Simulation summary

Compound & Space group & Case & Method & P vibrational energy ħω (lowest of three modes, frozen host lattice) [meV] & Second-lowest of the three local vibrational mode energies of P (host atoms fixed) [meV] & Highest vibrational mode energy ħω of P (host atoms fixed) [meV] \\
\hline
Ru & P6$_3$/mmc & P$_{i}$ center, most stable site, P next to 6 Ru & r²SCAN & 58 & 64 & 64 \\